DFT results

Calculations on P on Sb's site in CdSnSbP (Cc) (in the growth that favours it most) with r2SCAN+rVV10 with HSE06 band edges yield a ΔHf (EF = E_VBM + Eg/2) of 0.13 eV.

Calculations on a La dopant on a Ca site (LaCa) in Ca6Sb2AsP (P21/c) (site 4e at 0.14 0.19 0.44, in the growth that favours it most) with r2SCAN+rVV10 with HSE06 band edges yield a ΔHf (EF = E_VBM + Eg/2) of 0.56 eV.

With r2SCAN+rVV10 with HSE06 band edges, we obtain for a F dopant on a Te site (FTe) in Al2CuAgTe4 (I-42m) (in the growth that favours it most) a ΔHf (EF = E_VBM + Eg/2) of 2.62 eV.

With r2SCAN+rVV10 with HSE06 band edges, we obtain for a Te-on-Sb antisite (TeSb) in BiSb3Te6 (Cm) (site 2a at 0.5 0 0.5, in the growth that favours it most) a ΔHf (EF = E_VBM + Eg/2) of 0.66 eV.